DFT results

We ran B2GP-PLYP-D3(BJ)//ωB97X-D3(BJ) on dissociative ionization of gaseous ReI4 into ReI3 + I⁺ + 2 e⁻ by electron impact (remark: not checked against measurements; includes a large, rough spin-orbit shift) and found that its thermochemical threshold energy at 0 K is 12.81 eV.

When the gas-phase dissociative electron attachment e⁻ + RuCpH(CO)2 → RuCp(CO)2 + H⁻ is calculated with r2SCAN-D4//ωB97X-D3(BJ) (remark: not checked against measurements), the thermochemical threshold energy at 0 K is 2.44 eV.

We ran ωB97M-V//ωB97X-D3(BJ) on the TaH4⁻ + H dissociation channel of electron attachment to an isolated TaH5 molecule (remark: not checked against measurements) and found that its thermochemical threshold energy at 0 K is 1.34 eV.

We ran ωB97M-V//ωB97X-D3(BJ) on dissociative ionization of gas-phase Ge(O)H by electron impact to give GeO⁺ + H + 2e⁻ (remark: not checked against measurements) and found that its thermochemical threshold energy at 0 K is 11.30 eV.

We ran r2SCAN-D4//ωB97X-D3(BJ) on the gas-phase dissociative electron attachment e⁻ + Sn(OtBu)4 → Sn(OtBu)3 + OtBu⁻ (remark: not checked against measurements) and found that its thermochemical threshold energy at 0 K is 1.34 eV.

When e + AlCl(PH3) → PH3 + AlCl+ + 2e (dissociative ionization, gas phase) is calculated with ωB97M-V//ωB97X-D3(BJ) (remark: not checked against measurements), the thermochemical threshold energy at 0 K is 9.37 eV.

We ran B2GP-PLYP-D3(BJ)//ωB97X-D3(BJ) on the SnH(CF3)⁻ + H dissociation channel of electron attachment to an isolated SnH2(CF3) molecule (remark: not checked against measurements) and found that its thermochemical threshold energy at 0 K is 0.08 eV.

When electron-impact ion-pair formation from gas-phase NbCl5(AsH3) giving NbCl4(AsH3)⁺ and Cl⁻ is calculated with B2GP-PLYP-D3(BJ)//ωB97X-D3(BJ) (remark: not checked against measurements), the thermochemical threshold energy at 0 K is 6.84 eV.